{"formula": "Cl/Rh(100) with 3.5 Cl atoms nm⁻² adsorbed on the originally clean surface", "case": "1.15 nm² supercell", "xc": "r2SCAN+rVV10", "remark": "from a provisional projection; its electronic state is in doubt", "⟨ICOHP⟩ of Cl–Rh bonds, added Cl bound to 4 Rh [eV]": -1.49, "mean chlorine–rhodium bond order (ICOBI) for added chlorine bound to 4 Rh": 0.21}